Computed values

| Compound | Space group | Case | Method | ΔE_sub [eV] |
|---|---|---|---|---|
| TiHfCN | R3m | S_C, 1 out of 7 | PBEsol | 0.1 |